First-principles data

Q: What does hybrid DFT (HSE06) give for Ra substituting for Rb (site 1 of 2) in Rb2GeF6 (space group P63mc) (1 in 8)?
A: The calculated widest gap near the Fermi level is 4.828 eV and the calculated gap between filled and empty levels is 1.349 eV.